DFT results

1. Ag4Ga4Se3S5 (P1, triclinic): rev-vdW-DF2 (remark: doubtful: it includes the strain energy of another functional's geometry) enthalpy of mixing ΔH_mix from the Pna21 end members AgGaS2 and AgGaSe2 5.251 meV atom⁻¹